DFT results

HfSiO4 (I41/amd), B on Si's site next to a vacancy of O, charge 0, spin 1/2, about Cs symmetry, nucleus: O with 1 Si at 1.63 Å and 2 Hf at 2.10 to 2.26 Å, 2.1 Å from the atom with the most spin by hybrid DFT (HSE06) → isotropic ¹⁷O hyperfine coupling a -25.2 MHz, axial ¹⁷O hyperfine coupling b (A∥ = a + 2b) -1.28 MHz, quadrupole coupling eQVzz/h of ¹⁷O -2.97 MHz, field-gradient asymmetry η 0.83, net spin on the atom (in its Voronoi cell) 0.012 electrons, net s spin on the atom (in its PAW sphere) 0.003 electrons
loss of one H atom from adsorbed CH₃CH₂OH to the Rh(111) surface, leaving CH₃CHOH* and H*, at a fluorine precoverage of 9.9 atoms per nm², A = 1.01 nm² by optB88-vdW//rev-vdW-DF2 (remark: the same calculation in rev-vdW-DF2 missed its lab check on clean surfaces' barriers) → activation barrier from the adsorbed reactant 1.02 eV